Simulation summary

compound; symmetry; theory; remark; result
MgCd₃Te₄; P4̄3m; r2SCAN+rVV10; -; net magnetic moment 0.00 μB per atom
Ti₃WC₄; R3̄m; r2SCAN+rVV10; -; volume 10.1 Å³ per atom
PrCoSb₂; P4/nmm; DFT (r2SCAN); -; bulk modulus 73 GPa
CoAl₁₅Sn₈O₃₂; P1; DFT (r2SCAN); the magnetic order is undecided; net magnetic moment 0.07 μB per atom